DFT results

At the r2SCAN level, SrNiZn₂Ga (Imm2, #44) shows an interband contribution to ε_2 at 3 eV of 11 and an interband contribution to ε_2 at 5 eV of 5.3.
According to r2SCAN, Ti₂RuIr (Fm-3m, #225) has an interband contribution to ε_2 at 3 eV of 31 and an interband contribution to ε_2 at 5 eV of 16.
At the r2SCAN level, MgHfPt₄Zn₂ (P4/mmm, #123) shows an interband contribution to ε_2 at 0.5 eV of 47, an interband contribution to ε_2 at 0.75 eV of 44, an interband contribution to ε_2 at 1 eV of 23, an interband contribution to ε_2 at 1.25 eV of 19, an interband contribution to ε_2 at 1.5 eV of 19 and an interband contribution to ε_2 at 2 eV of 15.
At the r2SCAN level, Fe2TiSn (P4/mmm) shows an interband contribution to ε_2 at 3 eV of 15 and an interband contribution to ε_2 at 5 eV of 6.4.
According to r2SCAN, HfTi₃As₄ (P3m1, #156) has an interband contribution to ε_2 at 3 eV of 13 and an interband contribution to ε_2 at 5 eV of 9.1.
According to r2SCAN, Hf₃CuN (Cmcm, #63) has an interband contribution to ε_2 at 0.5 eV of 36, an interband contribution to ε_2 at 0.75 eV of 26, an interband contribution to ε_2 at 1 eV of 25, an interband contribution to ε_2 at 1.25 eV of 25, an interband contribution to ε_2 at 1.5 eV of 22 and an interband contribution to ε_2 at 2 eV of 19.
At the r2SCAN level, CaPt₂Sb₂ (P2₁/m, #11) shows an interband contribution to ε_2 at 3 eV of 9.6 and an interband contribution to ε_2 at 5 eV of 7.2.
At the r2SCAN level, CaAuGa₅ (P4/mmm, #123) shows an interband contribution to ε_2 at 0.5 eV of 84, an interband contribution to ε_2 at 0.75 eV of 56, an interband contribution to ε_2 at 1 eV of 39, an interband contribution to ε_2 at 1.25 eV of 36, an interband contribution to ε_2 at 1.5 eV of 31 and an interband contribution to ε_2 at 2 eV of 26.